Computed values

## PdCu3 (111) (Pm-3m)/YOF (0001) (R-3m) contact
r2SCAN+rVV10 with HSE06 band edges results
remark: this method failed a lab check: a barrier's change between two metals on one substrate
electron barrier: 3.39 eV
hole barrier: 3.27 eV

## antifluorite-type Na2O (111) covered by Cr (110)
r2SCAN+rVV10 with HSE06 band edges results
electron barrier: 2.42 eV

## TiB2 (0001) (P6/mmm)/CaMoO4 (001) (I41/a) contact, coincidence cell 2
r2SCAN+rVV10 with HSE06 band edges results
remark: this method failed a lab check: a barrier's change between two metals on one substrate
electron barrier: 0.520 eV
hole barrier: 4.30 eV

## Ga2O3 (11−20) (corundum type) covered by Rh (111)
r2SCAN+rVV10 with HSE06 band edges results
electron barrier: 1.30 eV